Task: estimate the HISS result for substitutional As at the Si site near the interface between SiO2 and the polar faces of 4H-SiC (2.5 Å into the amorphous SiO2 from interface 2, the C face, (000-1), of 4H-SiC against SiO2, at a site bonded to 1 C + 3 O) (remark: one site in one model; its depth differs with its charge; the same calculation in HSE06 missed its lab check).
Answer: (+1/0) charge transition level above the VBM of 4H-SiC 2.03 eV